{"compound": "N_O near the a-HfO2/a-InGaZn4O7 interface", "system": "6.5 Å from interface 2 in a-InGaZn4O7, coordinated by 1 Ga, 1 In and 2 Zn", "method": "hybrid DFT (HSE06)", "remark": "one site in one model; shallow levels aren't counted; includes a wider rearrangement of the stack; a more oxidized form may be more stable", "equilibrium charge state for EF = E_VBM of a-InGaZn4O7 [e]": 5, "stable defect charge for the Fermi level at the bottom of the conduction band of amorphous InGaZn4O7 [e]": -1}